Relaxed structures from a DFT study of SiH3(NiPr2) adsorbed on bare β-Si3N4(0001)

They can include metastable forms and reference structures, such as a clean host or a free molecule. Learned potentials proposed many of the starting structures, and made any amorphous part.

A slab (C6H35N61Si46), relaxed in r2SCAN+rVV10 with the first 60 atoms held:
148
Lattice="13.1581 0 0 -6.5791 11.3953 0 0 0 28" pbc="T T F"
H 10.907 0.976 5
H 6.859 1.361 5
H 1.971 1.461 5
H 4.328 4.775 5
H 0.28 5.159 5
H 8.55 5.26 5
H -2.251 8.573 5
H 6.859 8.957 5
H 1.971 9.058 5
H 4.546 1.866 5.36
H -0.657 2.727 5.36
H 9.268 3.005 5.359
H -2.033 5.664 5.36
H 5.922 6.525 5.36
H 2.689 6.803 5.359
H 4.546 9.463 5.36
H -0.657 10.323 5.36
H -3.89 10.602 5.359
N 8.772 0 6.197
Si 10.487 0.212 6.197
Si 7.731 1.379 6.197
Si 1.52 2.207 6.197
N -0.203 2.392 6.197
N 4.609 2.426 6.197
N 8.752 2.779 6.197
N 2.193 3.798 6.197
Si 3.908 4.011 6.197
Si 1.152 5.177 6.197
Si 8.099 6.006 6.197
N -1.97 6.225 6.197
N 6.376 6.191 6.197
N 2.173 6.577 6.197
N -4.386 7.597 6.197
Si -2.672 7.809 6.197
Si 7.731 8.975 6.197
Si 1.52 9.804 6.197
N -0.203 9.989 6.197
N 4.609 10.023 6.197
N -4.406 10.375 6.197
N 4.386 0 7.649
N 10.985 1.02 7.649
N 1.97 1.372 7.649
N 6.782 1.406 7.649
Si 5.059 1.591 7.649
Si -1.152 2.42 7.649
Si 9.251 3.586 7.649
N -2.193 3.799 7.649
N 4.406 4.818 7.649
N 0.203 5.205 7.649
N 8.549 5.171 7.649
Si -1.52 5.389 7.649
Si 5.427 6.218 7.649
Si 2.672 7.384 7.649
N 4.386 7.597 7.649
N -2.173 8.617 7.649
N 1.97 8.969 7.649
N 6.782 9.003 7.649
Si 5.059 9.188 7.649
Si -1.152 10.017 7.649
Si -3.908 11.183 7.649
N 8.777 0.012 9.123
Si 10.516 0.188 9.116
Si 7.748 1.404 9.076
Si 1.499 2.215 9.07
N -0.221 2.381 9.116
N 4.641 2.411 9.114
N 8.741 2.828 9.118
N 2.196 3.794 9.126
Si 3.923 3.986 9.065
Si 1.166 5.21 9.09
Si 8.066 6.008 9.069
N -1.942 6.22 9.104
N 6.35 6.168 9.11
N 2.161 6.616 9.115
N 8.769 7.597 9.117
Si -2.666 7.79 9.066
Si 7.732 8.992 9.071
Si 1.503 9.81 9.075
N -0.229 9.958 9.11
N 4.649 10.013 9.11
N -4.421 10.405 9.107
N 1.974 1.394 10.543
N 4.348 4.845 10.514
N 0.216 5.131 10.535
N 8.599 5.245 10.545
N -2.272 8.637 10.539
N 6.794 8.905 10.528
N 2.027 9.035 10.536
N 10.952 1.028 10.571
N 6.812 1.345 10.551
Si 5.084 1.578 10.634
Si -1.209 2.413 10.558
Si 9.227 3.611 10.645
N -2.195 3.811 10.638
Si -1.5 5.405 10.61
Si 5.401 6.235 10.626
N 4.369 7.602 10.604
Si -1.155 9.998 10.637
Si -3.899 11.169 10.614
N -2.193 11.39 10.602
Si 2.651 7.399 10.658
Si 5.04 9.2 10.659
Si 7.982 1.437 11.791
Si 3.878 3.826 11.757
Si 7.893 6.155 11.788
Si -2.736 7.584 11.778
Si 7.902 9.054 11.785
Si 1.355 9.977 11.774
Si 1.527 2.324 11.857
Si 1.224 5.295 11.921
N 4.571 2.399 12.022
N -0.156 2.461 12.015
N 8.727 2.84 12.045
N -1.963 6.204 12.027
N 6.316 6.17 12.045
N 2.118 6.632 12.047
N -0.233 9.946 12.033
N 4.714 10.045 12.039
N -4.414 10.401 12.028
Si 10.594 0.13 12.07
N 2.222 3.843 12.208
N 2.198 11.388 12.239
N 8.748 7.601 12.263
H 1.805 0.91 13.031
H 0.108 4.873 13.084
H 10.936 1.042 13.188
Si -0.631 3.377 13.382
H -2.025 3.797 13.477
H 12.802 0.126 13.94
C 2.104 1.383 14.026
H 2.787 2.224 13.963
H 2.704 0.511 14.306
N 0.166 2.845 14.778
C 0.016 0.346 14.942
C 0.914 1.577 14.955
H 1.723 5.126 15.137
H -0.861 5.452 15.123
H -5.998 10.869 15.28
H 12.318 0.486 15.602
C 0.25 3.754 15.946
H 1.358 1.659 15.953
H 2.428 3.743 15.982
H -1.865 4.265 15.979
C 1.603 4.458 15.993
C -0.893 4.761 15.972
H 0.146 3.119 16.835
H 1.693 5.055 16.902
H -0.811 5.369 16.873

A slab (C6H35N61Si46), relaxed in r2SCAN+rVV10 with the first 60 atoms held:
148
Lattice="13.1581 0 0 -6.5791 11.3953 0 0 0 28" pbc="T T F"
H 10.907 0.976 5
H 6.859 1.361 5
H 1.971 1.461 5
H 4.328 4.775 5
H 0.28 5.159 5
H 8.55 5.26 5
H -2.251 8.573 5
H 6.859 8.957 5
H 1.971 9.058 5
H 4.546 1.866 5.36
H -0.657 2.727 5.36
H 9.268 3.005 5.359
H -2.033 5.664 5.36
H 5.922 6.525 5.36
H 2.689 6.803 5.359
H 4.546 9.463 5.36
H -0.657 10.323 5.36
H -3.89 10.602 5.359
N 8.772 0 6.197
Si 10.487 0.212 6.197
Si 7.731 1.379 6.197
Si 1.52 2.207 6.197
N -0.203 2.392 6.197
N 4.609 2.426 6.197
N 8.752 2.779 6.197
N 2.193 3.798 6.197
Si 3.908 4.011 6.197
Si 1.152 5.177 6.197
Si 8.099 6.006 6.197
N -1.97 6.225 6.197
N 6.376 6.191 6.197
N 2.173 6.577 6.197
N -4.386 7.597 6.197
Si -2.672 7.809 6.197
Si 7.731 8.975 6.197
Si 1.52 9.804 6.197
N -0.203 9.989 6.197
N 4.609 10.023 6.197
N -4.406 10.375 6.197
N 4.386 0 7.649
N 10.985 1.02 7.649
N 1.97 1.372 7.649
N 6.782 1.406 7.649
Si 5.059 1.591 7.649
Si -1.152 2.42 7.649
Si 9.251 3.586 7.649
N -2.193 3.799 7.649
N 4.406 4.818 7.649
N 0.203 5.205 7.649
N 8.549 5.171 7.649
Si -1.52 5.389 7.649
Si 5.427 6.218 7.649
Si 2.672 7.384 7.649
N 4.386 7.597 7.649
N -2.173 8.617 7.649
N 1.97 8.969 7.649
N 6.782 9.003 7.649
Si 5.059 9.188 7.649
Si -1.152 10.017 7.649
Si -3.908 11.183 7.649
N 8.767 0 9.12
Si 10.497 0.188 9.069
Si 7.738 1.407 9.088
Si 1.492 2.211 9.07
N -0.23 2.357 9.111
N 4.645 2.417 9.108
N 8.74 2.818 9.112
N 2.191 3.802 9.118
Si 3.924 3.989 9.087
Si 1.169 5.205 9.072
Si 8.07 6.001 9.085
N -1.924 6.215 9.117
N 6.35 6.165 9.11
N 2.158 6.623 9.116
N -4.383 7.594 9.121
Si -2.655 7.78 9.07
Si 7.748 8.998 9.069
Si 1.487 9.806 9.069
N -0.235 9.954 9.116
N 4.652 10.018 9.112
N -4.421 10.416 9.113
N 10.9 1.034 10.539
N 2.023 1.439 10.54
N 4.331 4.835 10.543
N 0.242 5.138 10.549
N -2.254 8.621 10.546
N 6.814 8.926 10.541
N 2.014 9.037 10.544
N 6.805 1.339 10.56
Si 5.059 1.585 10.625
Si -1.165 2.402 10.634
Si 9.264 3.598 10.626
N -2.181 3.797 10.588
N 8.597 5.227 10.561
Si -1.491 5.375 10.637
Si 5.403 6.216 10.62
Si 2.672 7.413 10.636
N 4.383 7.609 10.587
Si 5.082 9.183 10.633
Si -1.178 10.003 10.636
Si -3.913 11.209 10.634
N -2.198 11.39 10.591
Si 1.345 2.38 11.775
Si 1.393 5.259 11.788
Si -2.717 7.561 11.781
Si -5.195 9.054 11.775
Si 1.329 9.966 11.78
Si 3.855 11.37 11.774
Si 7.892 1.487 11.867
Si 3.938 3.861 11.896
Si 7.917 6.105 11.851
N -0.237 2.373 12.037
N 4.641 2.41 12.02
N 8.768 2.825 12.029
N -1.942 6.185 12.048
N 6.323 6.173 12.027
N 2.192 6.625 12.048
N -0.251 9.974 12.047
N 4.641 10 12.04
N -4.394 10.415 12.042
N 8.766 0.004 12.249
N 8.768 7.591 12.25
N 2.2 3.802 12.255
H 6.349 1.748 13.018
H 8.414 4.622 13.147
H 4.45 4.872 13.081
C 6.712 1.413 14.03
H 6.355 0.389 14.14
C 8.412 5.138 14.142
H 7.786 1.441 14.216
H 7.89 6.096 14.197
H 9.462 5.305 14.38
Si 5.111 4.895 14.513
H 4.921 2.322 14.668
H 5.469 6.303 14.721
N 6.375 3.793 14.769
C 5.973 2.382 14.959
H 8.35 3.226 15.054
C 7.766 4.148 15.115
H 3.906 4.456 15.254
C 6.103 1.901 16.402
H 5.689 0.896 16.493
C 7.884 4.724 16.528
H 7.356 5.679 16.591
H 7.146 1.86 16.722
H 8.931 4.901 16.784
H 5.556 2.561 17.076
H 7.457 4.051 17.269

A slab (C6H35N61Si46), relaxed in r2SCAN+rVV10 with the first 60 atoms held:
148
Lattice="13.1581 0 0 -6.5791 11.3953 0 0 0 28" pbc="T T F"
H 10.907 0.976 5
H 6.859 1.361 5
H 1.971 1.461 5
H 4.328 4.775 5
H 0.28 5.159 5
H 8.55 5.26 5
H -2.251 8.573 5
H 6.859 8.957 5
H 1.971 9.058 5
H 4.546 1.866 5.36
H -0.657 2.727 5.36
H 9.268 3.005 5.359
H -2.033 5.664 5.36
H 5.922 6.525 5.36
H 2.689 6.803 5.359
H 4.546 9.463 5.36
H -0.657 10.323 5.36
H -3.89 10.602 5.359
N 8.772 0 6.197
Si 10.487 0.212 6.197
Si 7.731 1.379 6.197
Si 1.52 2.207 6.197
N -0.203 2.392 6.197
N 4.609 2.426 6.197
N 8.752 2.779 6.197
N 2.193 3.798 6.197
Si 3.908 4.011 6.197
Si 1.152 5.177 6.197
Si 8.099 6.006 6.197
N -1.97 6.225 6.197
N 6.376 6.191 6.197
N 2.173 6.577 6.197
N -4.386 7.597 6.197
Si -2.672 7.809 6.197
Si 7.731 8.975 6.197
Si 1.52 9.804 6.197
N -0.203 9.989 6.197
N 4.609 10.023 6.197
N -4.406 10.375 6.197
N 4.386 0 7.649
N 10.985 1.02 7.649
N 1.97 1.372 7.649
N 6.782 1.406 7.649
Si 5.059 1.591 7.649
Si -1.152 2.42 7.649
Si 9.251 3.586 7.649
N -2.193 3.799 7.649
N 4.406 4.818 7.649
N 0.203 5.205 7.649
N 8.549 5.171 7.649
Si -1.52 5.389 7.649
Si 5.427 6.218 7.649
Si 2.672 7.384 7.649
N 4.386 7.597 7.649
N -2.173 8.617 7.649
N 1.97 8.969 7.649
N 6.782 9.003 7.649
Si 5.059 9.188 7.649
Si -1.152 10.017 7.649
Si -3.908 11.183 7.649
N 8.773 0.003 9.117
Si 10.5 0.203 9.072
Si 7.749 1.406 9.069
Si 1.483 2.195 9.116
N -0.233 2.363 9.11
N 4.658 2.412 9.118
N 8.746 2.812 9.11
N 2.201 3.789 9.123
Si 3.921 3.983 9.077
Si 1.165 5.189 9.075
Si 8.069 6.005 9.065
N -1.93 6.216 9.115
N 6.346 6.171 9.114
N 2.16 6.615 9.11
N 8.767 7.597 9.126
Si -2.649 7.781 9.091
Si 7.747 8.989 9.069
Si 1.501 9.809 9.066
N -0.221 9.967 9.104
N 4.643 10.022 9.107
N -4.407 10.397 9.115
N 10.894 1.059 10.529
N 6.823 1.326 10.545
N 0.232 5.122 10.536
N 8.601 5.208 10.515
N -2.244 8.643 10.536
N 2.036 9.044 10.539
N 6.8 8.988 10.542
N 1.994 1.397 10.57
Si 5.093 1.599 10.645
Si 9.279 3.601 10.626
N -2.18 3.811 10.604
N 4.338 4.824 10.552
Si 5.404 6.204 10.634
Si 2.657 7.397 10.637
N 4.382 7.6 10.601
Si 5.044 9.188 10.615
Si -1.149 9.992 10.61
Si -3.885 11.237 10.556
N -2.181 11.391 10.636
Si -1.131 2.431 10.659
Si -1.497 5.401 10.658
Si 10.47 0.024 11.785
Si 7.964 1.481 11.788
Si 3.833 3.764 11.792
Si 1.384 5.234 11.774
Si 7.953 6.124 11.758
Si 1.358 9.973 11.778
Si -2.604 7.69 11.925
Si 7.831 8.91 11.853
N -0.236 2.291 12.039
N 4.675 2.418 12.045
N 8.765 2.841 12.045
N -1.893 6.246 12.048
N 6.371 6.24 12.022
N 2.151 6.624 12.033
N -0.225 9.995 12.027
N 4.638 10.017 12.03
N -4.371 10.301 12.013
Si 1.395 2.156 12.069
N 2.185 3.798 12.239
N 8.797 7.55 12.21
N 8.789 0.018 12.264
H 6.479 9.35 13.045
H -2.417 8.869 13.09
H 2.015 1.403 13.186
Si -3.339 10.269 13.379
H -2.273 11.261 13.456
H 0.259 0.244 13.905
H 7.152 7.878 14.007
C 6.741 8.881 14.052
H 5.689 8.785 14.336
N -4.197 9.88 14.785
C -6.308 11.23 14.916
C -5.669 9.848 14.96
H -1.423 9.53 15.151
H -2.958 7.436 15.257
H 5.813 11.168 15.255
H 0.809 0.53 15.56
H -1.97 11.02 15.944
C -3.446 9.421 15.977
H 7.343 9.441 15.967
C -2.011 9.931 15.984
H 8.646 7.525 16.094
C -3.487 7.9 16.093
H -3.953 9.86 16.846
H -1.521 9.602 16.901
H -3.011 7.572 17.019

A slab (C6H35N61Si46), relaxed in r2SCAN+rVV10 with the first 60 atoms held:
148
Lattice="13.1581 0 0 -6.5791 11.3953 0 0 0 28" pbc="T T F"
H 10.907 0.976 5
H 6.859 1.361 5
H 1.971 1.461 5
H 4.328 4.775 5
H 0.28 5.159 5
H 8.55 5.26 5
H -2.251 8.573 5
H 6.859 8.957 5
H 1.971 9.058 5
H 4.546 1.866 5.36
H -0.657 2.727 5.36
H 9.268 3.005 5.359
H -2.033 5.664 5.36
H 5.922 6.525 5.36
H 2.689 6.803 5.359
H 4.546 9.463 5.36
H -0.657 10.323 5.36
H -3.89 10.602 5.359
N 8.772 0 6.197
Si 10.487 0.212 6.197
Si 7.731 1.379 6.197
Si 1.52 2.207 6.197
N -0.203 2.392 6.197
N 4.609 2.426 6.197
N 8.752 2.779 6.197
N 2.193 3.798 6.197
Si 3.908 4.011 6.197
Si 1.152 5.177 6.197
Si 8.099 6.006 6.197
N -1.97 6.225 6.197
N 6.376 6.191 6.197
N 2.173 6.577 6.197
N -4.386 7.597 6.197
Si -2.672 7.809 6.197
Si 7.731 8.975 6.197
Si 1.52 9.804 6.197
N -0.203 9.989 6.197
N 4.609 10.023 6.197
N -4.406 10.375 6.197
N 4.386 0 7.649
N 10.985 1.02 7.649
N 1.97 1.372 7.649
N 6.782 1.406 7.649
Si 5.059 1.591 7.649
Si -1.152 2.42 7.649
Si 9.251 3.586 7.649
N -2.193 3.799 7.649
N 4.406 4.818 7.649
N 0.203 5.205 7.649
N 8.549 5.171 7.649
Si -1.52 5.389 7.649
Si 5.427 6.218 7.649
Si 2.672 7.384 7.649
N 4.386 7.597 7.649
N -2.173 8.617 7.649
N 1.97 8.969 7.649
N 6.782 9.003 7.649
Si 5.059 9.188 7.649
Si -1.152 10.017 7.649
Si -3.908 11.183 7.649
N 8.771 0.001 9.119
Si 10.503 0.189 9.074
Si 7.746 1.407 9.073
Si 1.487 2.203 9.093
N -0.234 2.36 9.111
N 4.659 2.416 9.117
N 8.736 2.823 9.115
N 2.198 3.797 9.115
Si 3.922 3.982 9.072
Si 1.17 5.198 9.071
Si 8.065 6.004 9.073
N -1.927 6.213 9.114
N 6.344 6.157 9.117
N 2.159 6.62 9.113
N 8.772 7.594 9.122
Si -2.655 7.778 9.07
Si 7.747 8.998 9.071
Si 1.49 9.805 9.072
N -0.232 9.952 9.115
N 4.654 10.014 9.116
N -4.414 10.407 9.106
N 10.895 1.038 10.541
N 2.018 1.427 10.544
N 0.236 5.123 10.537
N 8.599 5.236 10.545
N -2.251 8.619 10.546
N 6.816 8.924 10.548
N 2.022 9.04 10.548
N 6.816 1.333 10.552
Si 5.079 1.576 10.636
Si -1.15 2.41 10.647
Si 9.259 3.611 10.636
N -2.19 3.795 10.591
N 4.332 4.816 10.55
Si -1.49 5.368 10.634
Si 5.401 6.202 10.64
Si 2.663 7.406 10.639
N 4.382 7.595 10.598
Si 5.079 9.174 10.637
Si -1.171 9.997 10.635
Si -3.906 11.214 10.609
N -2.187 11.389 10.593
Si 7.966 1.471 11.789
Si 3.841 3.767 11.789
Si 1.383 5.241 11.779
Si 7.911 6.15 11.791
Si -2.702 7.556 11.784
Si -5.2 9.05 11.788
Si 1.333 9.961 11.791
Si 3.882 11.379 11.787
Si 1.375 2.225 11.938
N -0.238 2.333 12.036
N 4.618 2.382 12.049
N 8.762 2.833 12.047
N -1.932 6.18 12.045
N 6.332 6.187 12.047
N 2.164 6.618 12.034
N -0.248 9.979 12.047
N 4.651 9.998 12.044
N -4.373 10.402 12.015
N 8.778 0.004 12.261
N 2.184 3.794 12.251
N -4.379 7.588 12.262
H 2.021 1.354 13.105
H 4.129 0.038 13.67
H 6.798 10.038 13.877
Si 3.047 0.826 14.259
H -3.924 9.591 14.444
H 7.105 8.395 14.521
H -0.232 1.264 14.733
H 3.382 2.154 14.805
C 7.125 9.464 14.751
H 0.904 2.519 15.228
C -4.639 9.888 15.216
N -4.5 11.353 15.337
H 6.363 9.622 15.518
C 0.299 1.682 15.589
C 1.164 0.636 16.285
H -0.433 2.096 16.285
H -4.303 8.1 16.378
C -4.249 9.182 16.511
H -6.08 11.257 16.674
H -3.233 9.446 16.804
H 2.596 2.027 17.13
H -4.924 9.447 17.329
C 1.929 1.23 17.464
H 2.531 0.469 17.961
H 1.236 1.656 18.192

A slab (C6H35N61Si46), relaxed in r2SCAN+rVV10 with the first 60 atoms held:
148
Lattice="13.1581 0 0 -6.5791 11.3953 0 0 0 28" pbc="T T F"
H 10.907 0.976 5
H 6.859 1.361 5
H 1.971 1.461 5
H 4.328 4.775 5
H 0.28 5.159 5
H 8.55 5.26 5
H -2.251 8.573 5
H 6.859 8.957 5
H 1.971 9.058 5
H 4.546 1.866 5.36
H -0.657 2.727 5.36
H 9.268 3.005 5.359
H -2.033 5.664 5.36
H 5.922 6.525 5.36
H 2.689 6.803 5.359
H 4.546 9.463 5.36
H -0.657 10.323 5.36
H -3.89 10.602 5.359
N 8.772 0 6.197
Si 10.487 0.212 6.197
Si 7.731 1.379 6.197
Si 1.52 2.207 6.197
N -0.203 2.392 6.197
N 4.609 2.426 6.197
N 8.752 2.779 6.197
N 2.193 3.798 6.197
Si 3.908 4.011 6.197
Si 1.152 5.177 6.197
Si 8.099 6.006 6.197
N -1.97 6.225 6.197
N 6.376 6.191 6.197
N 2.173 6.577 6.197
N -4.386 7.597 6.197
Si -2.672 7.809 6.197
Si 7.731 8.975 6.197
Si 1.52 9.804 6.197
N -0.203 9.989 6.197
N 4.609 10.023 6.197
N -4.406 10.375 6.197
N 4.386 0 7.649
N 10.985 1.02 7.649
N 1.97 1.372 7.649
N 6.782 1.406 7.649
Si 5.059 1.591 7.649
Si -1.152 2.42 7.649
Si 9.251 3.586 7.649
N -2.193 3.799 7.649
N 4.406 4.818 7.649
N 0.203 5.205 7.649
N 8.549 5.171 7.649
Si -1.52 5.389 7.649
Si 5.427 6.218 7.649
Si 2.672 7.384 7.649
N 4.386 7.597 7.649
N -2.173 8.617 7.649
N 1.97 8.969 7.649
N 6.782 9.003 7.649
Si 5.059 9.188 7.649
Si -1.152 10.017 7.649
Si -3.908 11.183 7.649
Si 10.503 0.187 9.069
Si 7.75 1.401 9.066
Si 1.488 2.18 9.146
N -0.234 2.348 9.115
N 4.649 2.414 9.107
N 8.736 2.818 9.11
N 2.194 3.78 9.121
Si 3.913 3.98 9.058
Si 1.169 5.186 9.07
Si 8.068 6.011 9.069
N -1.932 6.214 9.112
N 6.349 6.167 9.11
N 2.156 6.613 9.11
N -4.388 7.604 9.127
Si -2.654 7.78 9.071
Si 7.745 9.011 9.071
Si 1.485 9.802 9.071
N -0.237 9.952 9.116
N 4.654 10.015 9.11
N -4.42 10.423 9.118
N 2.193 11.391 9.116
N 10.89 1.038 10.539
N 6.816 1.325 10.536
N 4.329 4.838 10.512
N 0.233 5.127 10.535
N 8.592 5.23 10.537
N -2.246 8.607 10.549
N 6.806 8.932 10.548
N 2.008 9.035 10.544
Si 5.084 1.577 10.615
Si -1.159 2.417 10.636
Si 9.253 3.609 10.627
N 10.958 3.8 10.578
Si -1.492 5.369 10.629
Si 5.4 6.207 10.623
Si 2.657 7.404 10.635
N 4.376 7.592 10.584
Si 5.063 9.169 10.627
Si -1.177 9.994 10.639
Si -3.904 11.212 10.642
N -2.186 11.393 10.595
N 1.987 1.414 10.665
Si 3.852 3.782 11.735
Si 7.947 1.478 11.784
Si 1.385 5.249 11.772
Si 7.899 6.122 11.791
Si -2.7 7.545 11.789
Si -5.181 9.004 11.764
Si 1.32 9.954 11.79
Si 3.838 11.373 11.766
N -0.267 2.367 12.024
N 4.675 2.43 12.004
N 8.752 2.836 12.042
N -1.925 6.171 12.05
N 6.319 6.177 12.037
N 2.155 6.63 12.037
N 4.572 9.975 12.017
N -4.314 10.322 12.018
Si 1.346 2.244 12.103
N -0.259 9.97 12.053
N 2.212 3.806 12.186
N 8.749 0.009 12.261
N 8.777 7.548 12.265
H 13.067 0.05 12.82
H -0.115 4.106 13.388
H 4.092 0.748 13.837
C 6.514 11.36 13.897
H -4.552 11.165 13.97
N 1.682 1.831 14.075
H 6.333 10.313 14.153
H 12.257 0.54 14.306
C 0.4 4.198 14.349
H 1.238 4.897 14.34
H 3.955 3.273 14.365
C 1.27 0.376 14.469
Si 3.48 1.888 14.526
C 0.796 2.83 14.923
H -0.133 2.272 15.031
H -0.344 4.609 15.036
C 1.271 0.037 15.959
H 3.596 1.632 15.979
H -5.461 10.353 16.018
H 2.258 3.78 16.223
C 1.387 3.127 16.302
H 2.201 0.256 16.475
H 0.441 0.504 16.491
H 1.658 2.254 16.881
H 0.629 3.677 16.864

A slab (C6H35N61Si46), relaxed in r2SCAN+rVV10 with the first 60 atoms held:
148
Lattice="13.1581 0 0 -6.5791 11.3953 0 0 0 28" pbc="T T F"
H 10.907 0.976 5
H 6.859 1.361 5
H 1.971 1.461 5
H 4.328 4.775 5
H 0.28 5.159 5
H 8.55 5.26 5
H -2.251 8.573 5
H 6.859 8.957 5
H 1.971 9.058 5
H 4.546 1.866 5.36
H -0.657 2.727 5.36
H 9.268 3.005 5.359
H -2.033 5.664 5.36
H 5.922 6.525 5.36
H 2.689 6.803 5.359
H 4.546 9.463 5.36
H -0.657 10.323 5.36
H -3.89 10.602 5.359
N 8.772 0 6.197
Si 10.487 0.212 6.197
Si 7.731 1.379 6.197
Si 1.52 2.207 6.197
N -0.203 2.392 6.197
N 4.609 2.426 6.197
N 8.752 2.779 6.197
N 2.193 3.798 6.197
Si 3.908 4.011 6.197
Si 1.152 5.177 6.197
Si 8.099 6.006 6.197
N -1.97 6.225 6.197
N 6.376 6.191 6.197
N 2.173 6.577 6.197
N -4.386 7.597 6.197
Si -2.672 7.809 6.197
Si 7.731 8.975 6.197
Si 1.52 9.804 6.197
N -0.203 9.989 6.197
N 4.609 10.023 6.197
N -4.406 10.375 6.197
N 4.386 0 7.649
N 10.985 1.02 7.649
N 1.97 1.372 7.649
N 6.782 1.406 7.649
Si 5.059 1.591 7.649
Si -1.152 2.42 7.649
Si 9.251 3.586 7.649
N -2.193 3.799 7.649
N 4.406 4.818 7.649
N 0.203 5.205 7.649
N 8.549 5.171 7.649
Si -1.52 5.389 7.649
Si 5.427 6.218 7.649
Si 2.672 7.384 7.649
N 4.386 7.597 7.649
N -2.173 8.617 7.649
N 1.97 8.969 7.649
N 6.782 9.003 7.649
Si 5.059 9.188 7.649
Si -1.152 10.017 7.649
Si -3.908 11.183 7.649
N 8.774 0.007 9.116
Si 10.502 0.201 9.096
Si 7.753 1.409 9.068
Si 1.497 2.203 9.106
N -0.229 2.359 9.141
N 4.645 2.419 9.104
N 8.755 2.82 9.118
N 2.194 3.795 9.105
Si 3.915 3.986 9.062
Si 1.163 5.191 9.07
Si 8.067 5.998 9.079
N -1.939 6.206 9.113
N 6.347 6.173 9.111
N 2.15 6.614 9.107
N 8.754 7.59 9.13
Si -2.673 7.777 9.065
Si 7.728 8.998 9.122
Si 1.489 9.813 9.064
N -0.236 9.96 9.11
N 4.631 10.018 9.092
N -4.418 10.402 9.097
N 6.807 1.332 10.521
N 4.329 4.847 10.513
N 0.233 5.113 10.546
N -2.285 8.63 10.523
N 1.984 9.031 10.534
Si 5.061 9.157 10.543
Si -3.881 11.215 10.54
N 4.397 0.01 10.603
N 10.956 0.985 10.572
N 2.011 1.412 10.554
Si 5.089 1.598 10.617
N 8.589 5.224 10.557
Si -1.498 5.381 10.643
Si 5.405 6.208 10.622
Si 2.642 7.412 10.622
N 4.37 7.594 10.587
N 6.794 9.034 10.601
Si -1.19 9.983 10.622
Si -1.149 2.384 10.657
Si 9.258 3.602 10.652
N -2.172 3.778 10.652
Si 7.912 1.45 11.793
Si 3.888 3.807 11.767
Si 1.411 5.256 11.757
Si 7.91 6.181 11.795
Si -2.779 7.569 11.755
Si 1.262 9.959 11.755
N 4.476 9.99 11.917
N -4.367 10.346 11.925
Si 10.431 0.17 11.997
N 4.706 2.45 12.01
N 8.769 2.782 12.038
N -1.96 6.217 12.022
N 6.322 6.188 12.029
N 2.163 6.647 12.036
N -0.311 9.922 12.049
Si 1.581 2.142 12.072
N -0.154 2.264 12.096
Si 7.66 9.093 12.124
N 2.225 3.823 12.179
N 2.099 11.371 12.232
N 8.736 7.615 12.26
H 4.23 9.341 12.655
H -3.747 10.516 12.706
H 10.86 0.878 13.191
H 3.325 0.984 13.338
C 2.363 1.41 13.632
Si -0.48 1.956 13.821
C 6.797 9.243 13.793
H 6.074 8.42 13.854
H 5.122 10.584 14.061
H 2.65 2.311 14.18
N 0.168 0.407 14.285
H 11.336 2.326 14.298
H 0.424 2.929 14.489
H 7.606 8.898 14.455
C 6.119 10.49 14.477
H -4.587 10.854 14.465
C 1.608 0.473 14.596
C 1.918 0.883 16.04
C 5.923 10.132 15.957
H 5.281 9.253 16.05
H 2.998 0.884 16.203
H 1.546 1.891 16.231
H 6.869 9.894 16.445
H 5.456 10.962 16.49
H 1.463 0.209 16.763
